Simulation summary

Calculations on orthorhombic Mo₂CoB₂ (Immm, no. 71) (r2SCAN-optimized geometry with lattice parameters a < b < c) with HSE06 + Boltzmann transport with a constant mean free path (remark: the same calculation in r2SCAN missed its lab check) yield a Hall carrier concentration n_H at 295 K (from the magnitude of the mean R_H) of 4.19 ×10²² cm⁻³ and a μ_H/λ at 295 K (mean free path λ in nm) of 1.44 cm² V⁻¹ s⁻¹.
With HSE06 + Boltzmann transport with a constant mean free path, we obtain for L10 CuAu (P4/mmm, no. 123) (after r2SCAN structural relaxation) (remark: the same calculation in r2SCAN missed its lab check; the lattice has imaginary phonons at 295 K in one or more functionals) a Hall carrier concentration n_H at 295 K (from the magnitude of the mean R_H) of 10.6 ×10²² cm⁻³ and a μ_H/λ at 295 K (mean free path λ in nm) of 0.724 cm² V⁻¹ s⁻¹.
Calculations on half-Heusler MgNiSb (after r2SCAN structural relaxation) with r²SCAN with spin–orbit coupling + Boltzmann transport with a constant mean free path (remark: the same calculation in r2SCAN missed its lab check) yield a Hall carrier concentration n_H at 295 K (from the magnitude of the mean R_H) of 2.73 ×10²² cm⁻³ and a μ_H/λ at 295 K (mean free path λ in nm) of 2.14 cm² V⁻¹ s⁻¹.
With PBEsol + Boltzmann transport with a constant mean free path, we obtain for orthorhombic Sc₅Rh₂In₄ (Pbam, no. 55) (r2SCAN cell and atomic positions, with b > a > c) (remark: the same calculation in r2SCAN missed its lab check; so anisotropic that a polycrystal's value can lie far from the mean) a Hall carrier concentration n_H at 295 K (from the magnitude of the mean R_H) of 3.48 ×10²² cm⁻³ and a μ_H/λ at 295 K (mean free path λ in nm) of 0.781 cm² V⁻¹ s⁻¹.